Calculated properties

[rev-vdW-DF2//r²SCAN+rVV10] Ir(111) + 3.9 Cl nm⁻² (terrace), etch step *IrCl2 + *Cl → IrCl3(g) (the Ir is an adatom, and takes Cl from the terrace), 1.02 nm² cell (remark: not checked against measurements): activation barrier = 0.55 eV, reverse barrier (from the adsorbed products) = 0.64 eV
[transition-state theory on ωB97M-V//r²SCAN+rVV10] OH- and NH-terminated β-Si3N4(0001) (6.0 OH/nm², 6.0 NH/nm²), reaction O-[C3H9Si]* + Ru(EtCp)2 → O-Ru(EtCp)* + [C3H9Si]EtCp (Ru(EtCp)2 = bis(ethylcyclopentadienyl)ruthenium) at a full inhibitor layer of (dimethylamino)trimethylsilane (bound by SiMe3(NMe2) + H* → SiC3H9* + C2H7N; 2.0 per nm²), 1.50 nm² cell, gas at 10 Pa (remark: not checked against measurements; from a constrained structure, not a true saddle; the final products' energy is unknown; the slab has a lower form; with estimated vibrations): log10 of the net rate per site in s⁻¹, ignoring competing reactions (150 °C) = -58.5, log10 of the net rate per site in s⁻¹, ignoring competing reactions (250 °C) = -47.5, log10 of the net rate per site in s⁻¹, ignoring competing reactions (350 °C) = -40.1
[transition-state theory on ωB97M-V//r²SCAN+rVV10] amorphous SiO2 film surface with an areal OH density of 4.1/nm², tricarbonyl(2,3-dimethylbutadiene)ruthenium adsorbed on a full inhibitor layer of (dimethylamino)trimethylsilane (bound by SiMe3(NMe2) + H* → SiC3H9* + C2H7N; 2.8 per nm²), 1.45 nm² cell, gas at 10 Pa (remark: not checked against measurements; one patch of a glass that a learned potential made; the slab has a lower form; with estimated vibrations): log10 of the equilibrium fractional coverage by the intact molecule, ignoring reactions (250 °C) = -9.2
[PBEsol on r²SCAN geometries] Mo substituted at the Nb position in non-crystalline Ni60Nb40, mean over sites (remark: not checked against measurements; a learned potential made the glass; some hops differ from the host atom's; only 2 sites gave a value; sites were chosen for an easy hop of the host's atom): binding energy to a neighbouring Nb vacancy (positive if they attract) = -0.17 eV
[harmonic transition-state theory on RPBE//rev-vdW-DF2] dissociation of adsorbed SiH2OC(CH3)(CHC(CH3)(O)) into adsorbed SiHOC(CH3)(CHC(CH3)(O)) and an adsorbed H atom on the (321) surface of Mo: log10 of the forward rate constant in s⁻¹ (200 °C) = 12.3, log10 of the forward rate constant in s⁻¹ (300 °C) = 12.5, log10 of the forward rate constant in s⁻¹ (400 °C) = 12.7, log10 of the backward rate constant in s⁻¹ (300 °C, per site at unit coverages) = 4.1
[RPBE//r²SCAN+rVV10] biaxially strained H-covered Ge(001)-(2×1), ε = −3.0%, reaction H* + H* → H2(g) (recombinative desorption) at the two atoms of one dimer (Ge-H and Ge-H), 2.41 nm² cell (remark: not checked against measurements): reaction energy (to the separated products) = 0.82 eV, reaction energy (to the adsorbed products, before desorption) = 0.84 eV, desorption energy of the gaseous product = -0.02 eV
[LDA] wurtzite ZnO with 41.7% Be on the cation sublattice, stress-free, one quasi-random Zn28Be20O48 cell, lowest unconstrained path found for polarization reversal in 48 formula units (remark: not checked against measurements): switching barrier = 58.6 meV per formula unit
[HSE06-D3//r²SCAN+rVV10] H2O on the α-Al2O3(0001) facet, hydroxylated with 5.1 terminal and 5.1 bridging OH per nm², coverage 0.73 per nm², intact (remark: not checked against measurements): adsorption energy (negative if bound) = -0.97 eV
[ωB97X-D3(BJ)] gas-phase insertion pathway from SiH4 + GeH2 to GeH3SiH3: Hirshfeld charge on the Si in the product = 0.21 e, Hirshfeld charge on the Ge in the product = 0.17 e
[ωB97M-V//ωB97X-D3(BJ)] electron-induced heterolytic cleavage of gas-phase Zr(OH) into the Zr cation and the OH anion (remark: not checked against measurements; an atom's spin-orbit lowering may be too small): thermochemical threshold energy at 0 K = 10.04 eV
[r²SCAN] Σ5 (310)[001] symmetric tilt coincidence-site-lattice boundary in CsCl-type NiAl with P occupying the Al site, substituting on the most open Al site, one solute atom per 0.78 nm² (remark: not checked against measurements): segregation energy from a substitutional site in bulk NiAl (negative if bound) = 0.14 eV
[rev-vdW-DF2] Cu(111) with one Cu atom 2.1 Å below the surface replaced by Ir (remark: this method missed its lab check on pure metals): substitution energy (Ir taken from solid Ir, Cu returned to solid Cu) = 0.44 eV, segregation energy (from the like site 4.1 Å deep, negative if this site is favored) = 0.21 eV
[GGA-PBEsol] polar orthorhombic ZrO2 (space group Pca2_1) with 3.12% of the cations replaced by Sr and 3.12% by Mo, stress-free, one quasi-random Zr30SrMoO64 cell: mean static permittivity (at fixed strain) = 28.5, static permittivity along the long axis a (at fixed strain) = 24.0, static permittivity along b (at fixed strain) = 31.0, static permittivity along the polar axis c (at fixed strain) = 30.6
[r²SCAN] a-InGaO (In:Ga = 2:1), O atom (bonded to 3 In and 1 Ga; 2.76 Å from the defect) at an O vacancy (charge 0; the missing O was bonded to 1 In and 2 Ga; nearest metals Ga at 2.0 Å, In at 2.1 Å, Ga at 2.3 Å, In at 2.4 Å and In at 3.2 Å) (remark: not checked against measurements; a learned potential made the glass; with the core hole its sign may differ): initial-state O 1s binding-energy shift (relative to its element's mean in the defect-free film) = 0.22 eV, initial-state O 1s binding-energy shift (relative to the same atom without the defect) = 0.16 eV
[ωB97M-V//ωB97X-D3(BJ)] gas-phase dissociative ionization e⁻ + SnCl2(OiPr) → SnCl(OiPr) + Cl⁺ + 2 e⁻ (remark: not checked against measurements): thermochemical threshold energy at 0 K = 14.80 eV
[r²SCAN+rVV10] initially bare MgO(100) surface at HCl coverage of 11.4 nm⁻², 1.41 nm² cell (remark: a rebuilt layer, which a real surface needn't reach): mean Bader charge before the modification (surface Mg bonded to 1 Cl of the added atoms) = 1.74 e, mean Bader charge after the modification (surface Mg bonded to 1 Cl of the added atoms) = 1.75 e, mean length of the intact back bonds to O before the modification (surface Mg bonded to 1 Cl of the added atoms) = 2.095 Å, mean length of the intact back bonds to O after the modification (surface Mg bonded to 1 Cl of the added atoms) = 2.084 Å
[LDA] an antiparallel bilayer of CdBr2 on InSe midway between AbbA BaC and AbbA CbA stacking, sites lettered from the bottom, anions in capitals, strained to a common lattice (remark: not checked against measurements): energy relative to AbbA BaC stacking = 15.26 meV per unit cell, interlayer spacing between the facing atomic planes = 3.124 Å, electrostatic potential step (vacuum above minus below) = 76.1 mV
[HSE] PbGa5Ba5 (space group P-6m2, no. 187), r2SCAN structure: ballistic conductance per area (across the (0001) plane) = 0.155 ×10¹⁵ S/m², ballistic conductance per area (across the (10-10) plane) = 0.196 ×10¹⁵ S/m², ballistic conductance per area (across the (11-20) plane) = 0.208 ×10¹⁵ S/m², ballistic conductance per area (across the (10-11) plane) = 0.205 ×10¹⁵ S/m²
[r²SCAN+rVV10] bare W(110), WCl5 adsorbed on a full inhibitor layer of (dimethylamino)trimethylsilane (bound by SiMe3(NMe2) → SiC5H14N* + ½ H2; 2.0 per nm²), less one molecule per cell,, 1.48 nm² cell: shortest distance from the molecule's Cl to the surface's W = 2.46 Å, shortest distance from the molecule's W to the surface's W = 2.65 Å, height of the precursor's W above the undisturbed layer's top heavy atom = -2.7 Å, net Bader charge of the adsorbed molecule = -2.00 e
[optB88-vdW//rev-vdW-DF2] adsorbed AlClF2 on Al-terminated RuAl(100) (remark: the same calculation in rev-vdW-DF2 missed its lab check): adsorption energy (negative if bound) = -2.84 eV, formation energy (against Al(s), HCl(g), HF(g) and H2(g)) = -6.66 eV
[TASK] defect complex of an oxygen vacancy and an added hydrogen atom near the a-HfO2/a-In2O3 heterointerface, 2.0 Å into the amorphous HfO2 from interface 1 (remark: one site in one model; one charge is only metastable; the passivant doesn't stay bonded at the defect; the same calculation in HSE06 missed its lab check): transition level above valence band of amorphous In2O3 (+3/+1) = 2.27 eV
[RPBE] fcc Rh(111) / ~5 Å melt-quenched TiN / fcc Rh(111) junction, the lowest in energy of 3 small samples, listed from the bottom up, close-packed rows parallel, the two leads aligned (remark: the same calculation in r2SCAN missed its lab check; a learned potential made the glass; the film has reacted with the leads): rigid work of separation (at the weakest rigid cut) = 2.65 J/m², relaxed work of separation (at the weakest rigid cut) = 1.80 J/m², rigid work of separation (between the lower Rh and the TiN) = 3.82 J/m², rigid work of separation (between the TiN and the upper Rh) = 2.65 J/m²
[B2GP-PLYP-D3(BJ)//ωB97X-D3(BJ)] gaseous TaHF2, name: difluorohydridotantalum (remark: the singlet is spin-contaminated, so the true gap may differ much; a ground state's spin is unsure): electronic energy of the singlet relative to the triplet = 0.17 eV
[RPBE] LaSi2 (lanthanum disilicide) (space group I41/amd, no. 141), paired La and Si vacancies (remark: not checked against measurements): binding energy (positive if they attract) (Si vacancy and La vacancy) = 0.02 eV